Simulation summary

rutile SnO<sub>2</sub>, S<sub>O</sub> defect, uncharged by HSE06 hybrid DFT => on-site spring constant k<sub>min</sub> of sulfur in the most compliant direction 4.2 eV/Å², intermediate principal value of the onsite force-constant tensor Φ<sub>ii</sub> of the sulfur atom 18.7 eV/Å², on-site force constant of S along the stiffest direction 32.4 eV/Å²